{"compound": "aminated monoclinic HfO2(001), with 3.8 bridging NH2 and 3.8 bridging OH per nm², then modified (added HCl: 5.7 per nm²)", "system": "recoil ejection of Cl from the surface, kick along the outward normal to the Cl atom, which has no covalent bonds to the surface and lies 0.08 Å below the highest atom, 1.06 nm² cell at 0 K, one trajectory after a recoil of 1.248 eV", "method": "r2SCAN molecular dynamics", "remark": "may be off, as the trajectory didn't conserve energy well", "polar emission angle of ClH(NH3) on clearing the surface [°]": 26, "surface-parallel component of the ClH(NH3) translational energy at escape [eV]": 0.07, "internal kinetic energy E_kin,int of ClH(NH3) on clearing the surface [eV]": 0.12, "total kinetic energy of the slab atoms at the moment the ClH(NH3) comes clear [eV]": 0.05, "largest slab-atom displacement at the moment the ejected ClH(NH3) comes clear [Å]": 0.50}